First-principles data

[LDA (VWN)] BaNi₃Zn₂ in P6/mmm: calculated VBM–CBM gap = 0.00 eV
[SCAN] AlMo₂Nb in Ama2: electronic DOS in a window of about ±0.2 eV centered on the Fermi energy = 0.634 states/eV per atom
[PET-OMat-S (machine-learned potential)] Mg₂SeTe in P4/mmm: mean atomic volume = 23.9 Å³ per atom
[GGA-PBEsol] NiSbSc₂ in Amm2: lowest zone-centre optic mode frequency (negative when imaginary) = 94.22 cm^-1
[r²SCAN] Cd₂Cs₂SSe₂ in C2/m, +2% (100) biaxial strain, out-of-plane dimension fixed: strain energy per atom = 4.068 meV per atom, mean in-plane stress σ_∥ (positive = tensile) = 0.908 GPa
[PET-OMat-S (machine-learned potential)] Co₄La₂Nb₃Ta in C222: bulk modulus B = 100 GPa
[PET-OMat-S (machine-learned potential)] CCu₂Sc₂ in R-3m: heat of formation = -0.18 eV atom⁻¹
[GGA-PBEsol] As₂BaMg₂ in I4/mmm: heat of formation = -0.93 eV atom⁻¹
[r²SCAN] Cs2Li2SeTe in P4mm: hole eff. mass (directional harmonic avg.) = 0.911 m0
[evGW0@r2SCAN] ClI₃S₄Sb₄ in Cm, cell parameters taken from Sb₄Se₄I₃Cl: calculated VBM–CBM gap = 1.73 eV
[r2SCAN+rVV10] SnTa₂ in I4/mmm: mean atomic volume = 18.9 Å³ per atom
[HSE] Mg2LaAs2 in P-3m1: lowest zone-centre optic mode frequency (negative when imaginary) = 120.8 cm^-1